First-principles data

amorphous indium gallium zinc oxide (In:Ga:Zn = 1:1:4 in atomic ratio) with interstitial oxygen, site average, EF at the conduction-band edge, referenced to ½O2; HISS (remark: a learned potential made the glass; not checked against measurements, and a related check on crystals missed); formation energy at charge 0: 0.85 eV; formation energy at charge -2: -2.04 eV
HCO adsorbed on Mo(110) in the presence of 1.7 preadsorbed ethylbenzene molecules per nm², 1.75 nm² cell, PhEt: ethylbenzene; rev-vdW-DF2 (remark: this method missed its lab check on clean surfaces; the search may have missed a lower arrangement of the layer); ΔE_form with CH4, H2O and H2 gases as the energy reference: 0.18 eV
ScBr adsorbed on Al/Sc-terminated Al3Sc(111); optB88-vdW//rev-vdW-DF2 (remark: the same calculation in rev-vdW-DF2 missed its lab check); energy of formation from Sc(s), HBr(g) and H2(g): -2.43 eV
molecule of N2 occupying an interstice in an amorphous oxide of In and Zn in the atomic ratio 2:1, site: beside a void, form at q = 0: N2 molecule, metal bonds: none on either N, EC − EF = 0 eV, reference: N2(g); DFT-r2SCAN (remark: a learned potential made the glass; not checked against measurements; without dispersion; one site in one model); formation energy at charge 0: 0.44 eV
RuTi in Pm-3m, neutral ruthenium vacancy defect (VRu); DFT-r2SCAN (remark: not checked against measurements); formation energy with μ_Ru = E_bulk(Ru): 2.89 eV
amorphous indium gallium zinc oxide (In:Ga:Zn = 3:1:2 in atomic ratio) with interstitial oxygen, at a site where it rests at charge 0 as a peroxide ion, with O bonded to Ga at 1.92 Å, Zn at 1.98 Å, and O bonded to Ga at 2.02 Å, Ga at 2.09 Å, Fermi level at the conduction band minimum, against ½O2; DD-PBE0 (remark: a learned potential made the glass; not checked against measurements, and a related check on crystals missed; a single hole may be bound too weakly; one site in one model); formation energy at charge -1: 0.78 eV
Ir(CH2CHCH)(CO)3 adsorbed on Al/Ir-terminated IrAl(110); rev-vdW-DF2 (remark: this method missed its lab check); E_form using solid Ir and CH4, H2O and H2 gases as references: 6.80 eV
N2_i molecule in a-In-Ga-Zn-O at an In:Ga:Zn atomic ratio of 5:1:6, void-adjacent site, q = 0 geometry: N2 molecule, no metal bond on one N, d(N–Zn) = 2.46 Å for the other, EF = E_CBM, referenced to gas-phase N2; DD-PBE0 (remark: a learned potential made the glass; not checked against measurements; without dispersion; one site in one model; includes a lasting rearrangement of the glass); formation energy at charge 0: 1.45 eV